{"formula": "monoclinic HfO2", "sg": "P21/c", "case": "B(i), charge 0, spin 1/2, about C1 symmetry, nucleus: Hf with 7 O at 2.04 to 2.24 Å, 3.22 Å from the atom with the most spin", "xc": "DFT-HSE06", "remark": "hardly checked against measurements for such a metal; this charge is never the stable one; the orbital term is left out, and may be large; the isotropic part lacks core polarization", "principal ¹⁷⁷Hf hyperfine value (smallest in size) [MHz]": 19.3, "principal ¹⁷⁷Hf hyperfine value (middle in size) [MHz]": 19.9, "principal ¹⁷⁷Hf hyperfine value (largest in size) [MHz]": 22.8}